{"formula": "rhombohedral AuCs3C4N4", "sg": "R3c", "xc": "HSE", "formation energy [eV per atom]": -0.18}
{"formula": "beta-SrCN2", "sg": "R-3m", "case": "+5.4% shear strain between [11-20] and [0001]", "xc": "HSE", "calculated direct gap Eg,dir [eV]": 5.382, "energy relative to the unstrained structure [meV atom⁻¹]": 1.165, "shear stress [GPa]": 0.480}
{"formula": "tetragonal ordered ZnS0.2Se0.8", "sg": "I-4", "xc": "r²SCAN", "D_calc [g/cc]": 5.080, "mean nearest-neighbour distance [angstrom]": 2.396, "unit cell dimension a [angstrom]": 8.868, "c [angstrom]": 5.609, "average nearest-neighbor distance at the 4-coordinate Zn site [angstrom]": 2.430}
{"formula": "orthorhombic ordered MoSn1.5Si0.5", "sg": "Fmm2", "xc": "HSE", "remark": "without LO-TO splitting", "highest optical phonon frequency at Γ [1/cm]": 259}
{"formula": "tetragonal GaAu2Mg", "sg": "P4/mmm", "xc": "GGA-PBEsol", "remark": "without LO-TO splitting", "highest optical phonon frequency at Γ [1/cm]": 237}
{"formula": "vacancy-ordered double perovskite cesium hexabromostannate", "sg": "Fm-3m", "xc": "GGA-PBEsol", "calculated E_gap [eV]": 1.27}
{"formula": "orthorhombic InAgSr", "sg": "Imm2", "xc": "PET-OMAD-S (machine-learned potential)", "formation energy [eV per atom]": -0.40}
{"formula": "orthorhombic ordered Cd0.75Zn0.25Te", "sg": "Amm2", "case": "+3% [100] uniaxial strain, lateral dimensions fixed", "xc": "PBE0-1/3", "lowest optical phonon frequency at Γ (imaginary shown as negative) [1/cm]": 34.37}
{"formula": "tetragonal SnLaNaO4", "sg": "P4/nmm", "xc": "GGA-PBEsol", "c13 [GPa]": 87.77, "c33 [GPa]": 163.3, "c44 [GPa]": 25.22, "Poisson's ratio (Hill)": 0.350, "longitudinal acoustic velocity (polycrystalline average) [km/s]": 5.234, "polycrystalline shear wave velocity [km/s]": 2.513}
{"formula": "rhombohedral Li6As2O6SeS", "sg": "R3", "xc": "HSE", "formation energy [eV per atom]": -1.25}
{"formula": "ZnAl2SnO6", "sg": "P-3m1", "case": "+0.8% biaxial strain in the (0001) plane", "xc": "PBE0", "calculated E_gap [eV]": 1.20}
{"formula": "Re3Si4", "sg": "I4/mmm", "case": "at 8 GPa", "xc": "PET-MAD-S 1.6 (machine-learned potential)", "lowest optical phonon frequency at Γ (imaginary shown as negative) [1/cm]": 87.90}
{"formula": "tetragonal ordered CdS0.6Te0.4", "sg": "I-4m2", "xc": "r²SCAN", "calculated direct gap Eg,dir [eV]": 0.937}
{"formula": "rhombohedral Zn2Zr3Sc2", "sg": "R3m", "xc": "HSE", "formation energy [eV per atom]": -0.17}
{"formula": "tetragonal In2PdHf", "sg": "P4/mmm", "xc": "r²SCAN", "formation energy [eV per atom]": -0.43}
{"formula": "tetragonal ScPS", "sg": "P4/nmm", "xc": "vdW-DF3-opt2", "mean atomic volume [Å³/atom]": 16.4}